First-principles data

interstitial H near the interfaces of SiO2 on 4H-SiC(0001) and (000-1), 0.6 Å into the amorphous SiO2 from interface 1, the Si face, (0001), of 4H-SiC against SiO2, bonded to 1 Si at charge +1, bonded to 1 Si at charge -1
functional: HISS
remark: one site in one model; shallow levels aren't counted
stable charge with the Fermi level at the VBM of 4H-SiC: 1 e
stable charge with the Fermi level at the CBM of 4H-SiC: -1 e